DFT results

compound  case  functional  remark  adsorption-induced vacuum level shift ΔE_vac (relative to the surface without adsorbate) [eV]
dried amorphous SiO2, with strained, exposed Si and 1.4 free OH per nm²  reacted butanal (inserted into a surface Si-O bond), coverage 0.69 per nm²  r2SCAN on r2SCAN+rVV10 geometries  one small patch, and a learned potential made the glass; the surface is metastable, as it has a lower form; other products may be lower  -0.27
hydroxylated monoclinic HfO2(-111), with 2.3 terminal OH and 2.3 bridging OH per nm²  adsorbed product of the step O-H* + HfCp(NMe2)3 → O-Hf(C5H5)(NMe2)2* + HNMe2, coverage 0.76 per nm²  r2SCAN on r2SCAN+rVV10 geometries  the product may have lower forms  -0.51
clean (10-10) surface of GaN  reacted acetic acid (split into C2H3O2 (on Ga) and H (on N)), surface concentration Γ = 1.01 nm⁻²  r2SCAN on r2SCAN+rVV10 geometries  other products may be lower  -0.68
(0001) surface of β-Si3N4 with NH2 and NH coverages of 6.0 and 6.0 nm⁻²  intact adsorbed BH3, surface concentration Γ = 0.67 nm⁻²  r2SCAN on r2SCAN+rVV10 geometries  -  0.83
bare Si(100) p(2×2) surface with tilted dimers  intact adsorbed Mo(CO)6, surface concentration Γ = 0.85 nm⁻²  r2SCAN on r2SCAN+rVV10 geometries  at best metastable, as a reacted form is lower  -0.17
amorphous Al2O3 with 7.2 OH groups/nm²  intact adsorbed BMe3, surface concentration Γ = 0.90 nm⁻²  r2SCAN on r2SCAN+rVV10 geometries  one small patch, and a learned potential made the glass; the surface is metastable, as it has a lower form  0.59
amorphous InGaZnO4 with 6.9 OH groups/nm²  adsorbed product of the step O-MoO2Cl* + H2O → O-MoO2(OH)* + HCl (earlier: MoO2Cl2 binds at O-H and loses Cl as HCl), surface concentration Γ = 0.86 nm⁻²  r2SCAN on r2SCAN+rVV10 geometries  one small patch, and a learned potential made the glass; the surface is metastable, as it has a lower form; the product may have lower forms  0.10
clean anatase TiO2(101) surface  reacted HBr (split into Br (on Ti) and H (on O)), surface concentration Γ = 0.86 nm⁻²  r2SCAN on r2SCAN+rVV10 geometries  other products may be lower  0.31
clean (110) surface of GaAs  reacted O3 (split into O2 (on As and Ga) and O (on Ga)), surface concentration Γ = 0.74 nm⁻²  r2SCAN on r2SCAN+rVV10 geometries  other products may be lower  -0.01
bare MgO(100)  intact adsorbed Zr(NEtMe)4, coverage 0.71 per nm²  r2SCAN on r2SCAN+rVV10 geometries  -  -0.09
pristine Si0.5Ge0.5(100) with buckled dimers in a p(2×2) arrangement  intact adsorbed acetic acid, surface concentration Γ = 0.82 nm⁻²  r2SCAN on r2SCAN+rVV10 geometries  one random arrangement of the alloy  -0.94
hydroxylated monoclinic ZrO2(-111), with 4.5 bridging OH per nm²  intact adsorbed acetic acid, coverage 0.75 per nm²  r2SCAN on r2SCAN+rVV10 geometries  at best metastable, as a reacted form is lower; a bond of the surface opens  -0.14